La2Cu4ZnSi3 in C222, Al_Si (4-fold site), on 1 of 9 sublattice sites | MACE-MPA-0 (machine-learned potential) | substitution energy 0.24 eV